Computed values

Calculations on orthorhombic Pu2OBr8 in Immm with r²SCAN+rVV10 yield a V/N of 36 Å3/atom.